antiperovskite Cr3GaN (No. 221)
functional: r2SCAN
density of states within about 0.2 eV of the Fermi level: 0.906 states/eV per atom

CsCl-type nickel monosilicide
functional: r2SCAN
density of states within about 0.2 eV of the Fermi level: 0.280 states/eV per atom
mean Fermi velocity: 6.987 10⁵ m/s